DFT results

Na<sub>3</sub>O<sub>6</sub>TiV<sub>2</sub> in C2/m
functional: r2SCAN+U
mean Bader basin volume (Na): 7.5 Å³
mean Bader basin volume (Ti): 6.9 Å³
mean Bader basin volume (V): 8.8 Å³
mean Bader basin volume (O): 13.3 Å³